Calculated properties

Within hybrid DFT (HSE06), antisite Zn on the In sublattice (Zn_In) in AlInZnO4 (Cmcm) (remark: further charges may be stable) is found to have a transition level above valence band (0/-1) of 0.68 eV and a transition level below conduction band (0/-1) of 2.65 eV.